Simulation summary

- CH3N(ads) → CH2N(ads) + H(ads) on Si-terminated C54-phase TiSi2(111): optB88-vdW//rev-vdW-DF2 (remark: not checked against measurements) energy change of the surface reaction, each species adsorbed on its own 0.66 eV
- gaseous GaCl2(OSiMe3), name: dichloro(trimethylsiloxo)gallium: binary-encounter-Bethe (BEB) theory on Hartree-Fock orbitals with an ωB97M-V threshold (remark: not checked against measurements) σ_ion (total, electron impact, 12 eV) 0.395 Å², σ_ion (total, electron impact, 15 eV) 1.94 Å², σ_ion (total, electron impact, 20 eV) 6.89 Å², σ_ion (total, electron impact, 30 eV) 13.9 Å², σ_ion (total, electron impact, 50 eV) 19.7 Å², σ_ion (total, electron impact, 70 eV) 21.1 Å²
- ruthenium-electrode stack, Ru(0001)/a-Al2O3/Ru(0001), with one oxygen vacancy, distance to the outermost electrode plane 7.1 Å, interface 1, in am-Al2O3, coordination 3 Al, sheet density 10.5×10¹³ cm⁻²: LAK (remark: one site in one model; the charge is unsure) stable charge state for EF at the electrode Fermi level 2 e
- amorphous multicomponent oxide with In, Ga and Zn cations in a mole ratio of 1:1:2, O atom (bonded to 2 In and 2 Zn at 2.00 to 2.40 Å), quenched sample no. 2, free of defects: HSE06 on r2SCAN geometries (remark: such values missed their lab check; a learned potential made the glass) ¹⁷O quadrupolar coupling constant C_Q -2.43 MHz
- gas-phase dissociative electron attachment e⁻ + GeMe2Cl → GeMe2 + Cl⁻: CCSD(T)//ωB97X-D3(BJ) (remark: not checked against measurements; a structure keeps a stray imaginary mode) Eth (thermochemical, 0 K) -0.43 eV
- F on O's site in amorphous Ga-Zn oxide (Ga:Zn = 1:5), at an O site originally bonded to Zn at 1.88 Å, Zn at 1.90 Å, Ga at 1.98 Å: DFT-r2SCAN (remark: a learned potential made the glass; not checked against measurements; one site in one model; in a larger cell the conduction band may take its electrons) Ec − ε(+1/-1) -1.07 eV
- CHC(CH)NCH* dissociation to CHCCH* + HCN* on CoSi2(111)-Si: RPBE//rev-vdW-DF2 activation energy from the adsorbed reactant 1.08 eV
- L10 TiGa, r2SCAN-relaxed structure: r2SCAN + Boltzmann transport with a constant mean free path (remark: this method missed its lab check) apparent charge-carrier density from the modulus of the mean Hall constant at 295 K 18.7 ×10²² cm⁻³, Hall mobility per nanometre of carrier mean free path (T = 295 K) 0.340 cm² V⁻¹ s⁻¹
- amorphous SiO2 with 1.4 free OH per nm², etch step (*O)3Si(OH) + HF(g) + HF(g) → (*O)2SiF(OH) + *OH + HF(g) (HF breaking the Si-O back bond, with a second HF as the proton's relay), at the Si that starts bonded to O at 1.62, O at 1.63, O at 1.65 and O at 1.66 Å, whose 1.66 Å bond breaks, 1.45 nm² cell: transition-state theory on HSE06-D3(BJ)//r2SCAN+rVV10 with a ωB97M-V cluster correction (remark: r2SCAN+rVV10 missed its lab check on barriers; a higher saddle may lie on the way; a lower adsorbed state, with the proton already passed, may exist; one patch of a glass that a learned potential made; one site of one small amorphous model; the surface is metastable, as it has a lower form) log10 of the elementary-step rate constant in s⁻¹ from the adsorbed state at T = 25 °C -3.8, log10 of the elementary-step rate constant in s⁻¹ from the adsorbed state at T = 250 °C 3.3, log10 of the elementary-step rate constant in s⁻¹ from the adsorbed state at T = 600 °C 7.1
- gaseous Ge(Me-amd)2, Me-amd: N,N'-dimethylacetamidinato: PBE0-D3(BJ) shortest Ge-N distance, centre to ligand 1.983 Å, longest germanium-nitrogen distance from centre to ligand 2.244 Å, intrinsic atomic orbital partial charge on the central germanium 0.56 e, QTAIM atomic charge q(Ge) at the central atom 1.18 e
- clean RuAl(110), surface Ru atom (bonded to 6 Al and 4 Ru, and to Cl of the adsorbate; 0.1 Å above the adsorbate-free surface's top heavy atom; one of 2 alike) beside reacted SiCl2 (split into ClSi (on Al and Ru) and Cl (on Al and Ru)), surface coverage 1.00 nm⁻²: RPBE ΔSCF on r2SCAN+rVV10 geometries (remark: its lab check passed, but had no case like this; other products may be lower) Ru 3d5/2 binding energy shift relative to the substrate peak -0.02 eV
- SiO2/Si(110) (model 2), Si dangling bond (backed by three Si, a centre of the Pb family) near the interface, distance from interface 2 into the Si: 2.2 Å: TASK (remark: one site in one model; one charge is only metastable; the same calculation in HSE06 failed its lab check) +1/0 CTL with respect to the VBM of Si -0.12 eV
- clean MgO(100), F atom (bonded to Mg of the surface) of reacted CF2 (split into CO (with O from the slab, on Mg) and 2 × F (on Mg)), surface coverage 0.71 nm⁻²: r2SCAN ΔSCF on r2SCAN+rVV10 geometries (remark: not checked against measurements; other products may be lower) F 1s BE shift (reference: F attached to C in CF2 vapor) -8.60 eV, F 1s BE shift, initial-state part (reference: F bonded to C in gas-phase CF2) -6.68 eV, core-hole screening part of the F 1s CLS relative to F bonded to C in an isolated CF2 molecule -1.92 eV
- Ru in P63/mmc, F atom adsorption on the (0001) surface, F in a mid-terrace hcp site, bound to 3 terrace Ru atoms, one F per 8.1 Å of step, close-packed A step (square microfacet), unreconstructed vicinal (01-19) surface, alternating A and B steps, mean terrace width 10.5 Å: RPBE on rescaled PBEsol geometries (remark: not checked against measurements) ΔE vs. lowest-energy terrace site 0.11 eV
- gas-phase dissociative ionization e⁻ + ZnEt2(SMe2) → ZnEt(SMe2)⁺ + C2H5 + 2 e⁻: r2SCAN-D4//ωB97X-D3(BJ) (remark: not checked against measurements) Eth (thermochemical, 0 K) 7.60 eV
- AlN(10-10), with one OH on each top Al and one H on each top N, etch step *Al + *OH + HF(g) → *Al-F + H2O(g) (HF turning OH into H2O), 0.93 nm² cell: HSE06-D3(BJ)//r2SCAN+rVV10 (remark: the surface is metastable, as it has a lower form) theoretical pre-reaction bandgap of the thin slab with surface states 5.85 eV, highest occupied level of the slab relative to the vacuum level before reaction -7.55 eV, lowest unoccupied level of the slab relative to the vacuum level before reaction -1.69 eV, theoretical band gap of the thin slab at the transition state, including surface states 5.86 eV, theoretical HOMO–LUMO gap of the thin slab after the step (including surface states, any gaseous product removed) 5.87 eV, slab HOMO energy vs. vacuum after reaction, with any gas-phase product removed -7.78 eV
- hydroxylated monoclinic ZrO2(-111), with 4.5 bridging OH per nm², reaction Ru(EtCp)(NC4H4) → Ru(NC4H4)* + EtCp* (Ru(EtCp)(NC4H4) = (ethylcyclopentadienyl)(pyrrolyl)ruthenium), 1.33 nm² cell, gas at 10 Pa: transition-state theory on HSE06-D3(BJ)//r2SCAN+rVV10 (remark: r2SCAN+rVV10 missed its lab check on sticking probabilities; with estimated vibrations) lg(k/s⁻¹) for the reaction starting from the adsorbed state, 250 °C -14.6
- the 180° domain wall on (010) in polar orthorhombic (Pca21) Hf0.5Zr0.5O2, with the tetragonal pattern reversed and the polar layers in register, which is locally Pbca, cations ordered in planes that alternate along c: LDA on r2SCAN+rVV10 geometries (remark: not checked against measurements) σDW -33 mJ/m², Em of the whole wall for one step, with O retained in its cation tetrahedron 525.9 mJ/m²
- a-HfO2/a-InGa3Zn2O8 stack, O atom (bonded to 1 Ga at 1.89 Å, 1 Zn at 1.99 Å and 1 Hf at 2.10 Å; 0.7 Å into the amorphous InGa3Zn2O8 from the interface) in a stack: HSE06 ΔSCF (remark: atoms' shifts narrowly missed their lab check; one small model of the interface) O 1s binding energy shift relative to the average inside the amorphous InGa3Zn2O8 -0.52 eV
- amorphous oxide of Ga and Zn in the atomic ratio 1:1, O atom (neighbours Ga at 1.81 Å (which has 4 O), Zn at 1.86 Å (3 O), Zn at 1.96 Å (4 O); 2.75 Å from the defect) at an O vacancy holding one H (charge +1; as H on metal; the missing O was bonded to 2 Ga and 2 Zn; nearest metals Ga at 1.8 Å, Zn at 2.0 Å, Ga at 2.5 Å, Zn at 2.7 Å and Zn at 2.9 Å): LAK on r2SCAN geometries (remark: such values missed their lab check; a learned potential made the glass) ¹⁷O quadrupolar coupling constant C_Q 4.98 MHz, quadrupolar asymmetry 0.56
- gas-phase reaction CH3OH → CH2OH + H: rev-vdW-DF2//PBE0-D3(BJ) (remark: not checked against measurements) reaction enthalpy at 298 K 393.5 kJ/mol
- polar orthorhombic HfO2 in Pca21, O vacancy, 4-fold Hf-coordinated O site, mean distance 2.18 Å, total magnetic moment 1 μB for q = +1 and 0 μB for q = 0, metastable configuration for q = +1: HISS ΔQ (+1/0) 3.20 amu^½ Å, largest atomic displacement between the +1 and 0 charge states 0.11 Å
- Cu2O in Pn-3m, P atom occupying a Cu lattice site: G0W0@r2SCAN + r2SCAN relaxation energies (remark: spin-orbit coupling matters here, and is left out; a charge may not be stable; the carriers probably lie mostly on the host's atoms; not converged with the cell's size; not checked against measurements) ε(-1/-2) − Ev 1.41 eV
- gaseous Ni(iPr-fmd)2, iPr-fmd: N,N'-diisopropylformamidinato: ωB97M-V//PBE0-D3(BJ) (remark: a ground state's spin is unsure) triplet energy relative to the singlet state 4.6 kJ/mol